r²SCAN gives Ca2Y4O4TeF6 in No. 139 an energy of formation of -3.93 eV per atom.

r²SCAN gives Li2MgAl20 in No. 107 an energy of formation of -0.02 eV per atom.